Calculated properties

| compound | system | theory | remark | result |
|---|---|---|---|---|
| thermal ALD of Ir on Ir(111) from Ir(acac)(CO)2, then chd | doses: 10 Pa for 2 s then 100 Pa for 10 s, with 5 s purges, acac: acetylacetonate, chd: 1,3-cyclohexadiene | a mean-field microkinetic model on RPBE//rev-vdW-DF2 (worse than guessing on published processes) | this model missed its lab check; the model has no sink for the precursor's carbon, so any that stays limits growth; no growth of Ir; that may be false, as this functional puts deposition too far uphill | net areal density of Ir atoms added per cycle at 100 °C 0.00 atoms/nm² |
| thermal ALD of IrSi on Si-terminated IrSi(011) (axes b < a < c) from IrF6, then Si3H8 | doses: 10 Pa for 2 s then 100 Pa for 10 s, with 5 s purges | a mean-field microkinetic model on RPBE//rev-vdW-DF2 (worse than guessing on published processes) | this model missed its lab check; some by-products' volatility is assumed; saturation is unsure, as dense layers rebuild the surface; self-limited growth, off the film's composition | net areal density of Ir atoms added per cycle at 300 °C 0.62 atoms/nm²; net areal density of Si atoms added per cycle at 300 °C 0.00 atoms/nm²; net areal density of Ir atoms added per cycle at 400 °C 2.1 atoms/nm²; net areal density of Si atoms added per cycle at 400 °C 0.23 atoms/nm² |